DFT results

PET-OMat-S (machine-learned potential) run on Y2PdAu3Ga4 (space group C222), Li substituting for Ga (site 2 of 3), 1 in 12 finished: substitutional energy = -0.07 eV
DFT-HSE06 run on Ga₅Al₃As₂Sb₆ (space group No. 6), C(As) (next to 2 Al and 2 Ga), 1 of 4 replaced finished: theoretical HOMO-LUMO gap = 0.000 eV
DFT-PBEsol run on LaPdSb2 (space group P4/nmm), (100) surface, 4.5 Å film finished: surface formation energy = 0.86 J/m^2
PET-OMat-S (machine-learned potential) run on CuAg₃Cd₂Si₂Te₈ (space group No. 5) finished: polycrystalline shear modulus in the Voigt-Reuss-Hill approximation = 15.42 GPa, Young's modulus (Voigt–Reuss–Hill average) = 41.13 GPa, highest zone-center phonon frequency of the computed cell = 339.1 cm⁻¹, ΔH_mix relative to Cu₂CdSiTe₄ (I4̄2m) and Ag₂CdSiTe₄ (I4̄2m) = 3.483 meV per atom, VRH Poisson's ratio = 0.334, longitudinal sound speed in the polycrystalline material = 3.331 km/s
r2SCAN-L run on TaIr₂Ga (space group No. 139) finished: atomic volume = 15.2 A^3/atom
DFT-PBEsol run on scandium monotelluride (space group No. 129), (110) slab, 11.3 Å slab finished: vacuum work function = 3.54 eV
DFT-PBEsol run on Ta₂Mn₃Si (space group No. 194) finished: lowest optical phonon frequency at Γ (imaginary shown as negative) = 83.77 cm⁻¹
DFT-r2SCAN run on In₃SeF₇, freestanding sheet finished: lattice parameter along the a axis = 6.845 angstrom, thickness between the outermost atoms = 2.875 angstrom
LAK run on Ta₂Nb₂C₅ (space group No. 8) finished: DOS within ~0.4 eV of EF = 0.332 states/eV per atom
r2SCAN+SOC run on Pd₅Al₃ (space group No. 55), Cd(Pd) (next to 6 Al and 7 Pd), 1 of 20 replaced finished: substitutional energy = 1.76 eV
DFT-PBEsol run on Fe₄CoAl₂ (space group No. 166), (0001) slab, 5.8 Å slab finished: vacuum work function = 4.46 eV
r2SCAN+rVV10 run on CsNa₂H₂F (space group No. 71), (010) slab, 4.6 Å slab finished: ionization potential (IP) = 4.39 eV
PBEsol+D3(BJ) run on Ag₃As₂O₈ (space group No. 2), neutral V(O) (site 1 of 4), 26-atom host supercell finished: DOS within ~0.4 eV of EF = 0.348 states/eV per atom
vdW-DF-cx run on FeWO₄Cl (space group No. 129), freestanding sheet, thickness 1 layer (remark: not the ground state) finished: electron band mass = 1.33 m_0
DFT-r2SCAN run on CuInS2 (space group R3m), neutral S vacancy (next to 3 Cu and 1 In), 28-atom cell finished: average outward relaxation of the first-neighbor shell around the defect = 0.075 angstrom, maximum host-atom displacement Δr_max = 1.268 angstrom
HISS run on CaAg2GaS4 (space group I-42m), (100) surface, 13.6 Å film finished: vacuum work function = 7.04 eV
r2SCAN+rVV10+SOC run on ZrNiCuAl (space group F-43m), Ga substituting for Al, 1 in 8 finished: substitutional energy = 0.19 eV
DFT-HSE06 run on InGa₂P₃ (space group No. 6), As(P) (site 6 of 6), 1 of 12 replaced (remark: doubtful: it includes the strain energy of another functional's geometry) finished: substitutional energy = 0.13 eV
DFT-r2SCAN run on Pd3Te2 (space group R32), neutral Pd-on-Te antisite, 35-atom cell finished: DOS within ~0.4 eV of EF = 0.483 states/eV per atom
DFT-HSE06 run on NiCu₅ (space group No. 164), (112̄0) slab, 3.8 Å slab finished: net magnetization = 0.13 μB/atom
DFT-HSE06 run on TiNb₂Mo₄Al (space group No. 166) finished: theoretical band gap = 0.00 eV
DFT-PBEsol run on rock-salt MgSe (space group Fm-3m), Re substituting for Mg, 1 in 16 finished: substitutional energy = 5.43 eV
DFT-PBEsol run on Ag₂InBS₄ (space group No. 82), (100) slab, 5.5 Å slab finished: ionization potential (IP) = 5.38 eV
DFT-PBEsol run on KAuTe2 (space group P4/mbm), (100) surface, 12.1 Å film finished: theoretical direct band gap = 0.984 eV